Computed values

With r²SCAN, we obtain for the manganese zinc germanide Mn3Zn2Ge5 [P3] a maximum magnetic moment on an individual atom of 3.82 μB, a spontaneous magnetization of 0.59 T, a magnitude of the spin polarization at the Fermi level of 8 % and an energy gain of the FM state over the most stable alternative spin configuration of -12 meV per magnetic atom. With r²SCAN, we obtain for the V-W-Cu compound V3W5Cu2 [P-1] (remark: the magnetic order is undecided) a maximum magnetic moment on an individual atom of 1.33 μB, a spontaneous magnetization of 0.03 T and a magnitude of the spin polarization at the Fermi level of 0.00 %.